According to LAK on r2SCAN geometries, a Ga atom (bonded to 4 O; 2.79 Å from the defect) at an O vacancy (charge +2; the missing O was bonded to 1 In, 1 Ga and 1 Zn; nearest metals In at 2.2 Å, Zn at 2.7 Å, Ga at 2.8 Å, Zn at 3.0 Å and Zn at 3.2 Å) in underdense amorphous InGaZnO4 of density 5.24 g/cm³ (remark: such values missed their lab check; a learned potential made the glass) has a NQCC C_Q for Ga-71 of 29.3 MHz.